Simulation summary

Within PBE, rock-salt TbSe [Fm-3m] is found to have a density of states within about 0.2 eV of the Fermi energy of 5.062 states/eV per atom, an average Fermi velocity of 0.592 10⁵ m/s, a spin polarization ratio near the Fermi energy of -93.97 % and a maximum local spin moment of 5.653 μ_B. As measured, TbSe (Fm-3m) has an ordered moment of 7.5 μB (for Tb, 4.2 K).
matlockite-type PbFBr was studied in rev-vdW-DF2, where its computed smallest direct gap equals 2.524 eV.
The (11-20) surface of SiSn [P3m1] (4.3 Å film, hydrogen-capped) was studied in PBE, where its slab thickness between the outermost non-H nuclei equals 2.467 Å and its minimum interatomic distance excluding H atoms equals 2.369 Å.
Within r²SCAN+rVV10, the (11-20) surface plane of Ti4CrFe2Ni [R3m] (film thickness 4.2 Å) (remark: doubtful: it includes the strain energy of another functional's geometry) is found to have an E_surf of 2.7 J/m2.
Within WC, Ag substituting for Zn in Mg5Zn [P2/m] (1 in 4) is found to have a density of states within about 0.4 eV of the Fermi energy of 0.353 states/eV per atom.
Within r2SCAN, a 2D sheet of MoPBr [R3m] (4 monolayers) is found to have a density of states within about 0.2 eV of the Fermi energy of 0.346 states/eV per atom.
A P_Se center (2-fold site) in Ba3SrH6N2Se12 [P-6] (1 out of 12) was studied in PW91 (remark: doubtful: it includes the strain energy of another functional's geometry), where its substitutional energy equals 0.6 eV.
Within PBE, the (100) surface plane of HfIrSi2 [Pmn21] (film thickness 12.1 Å) is found to have an E_surf of 1.4 J/m2.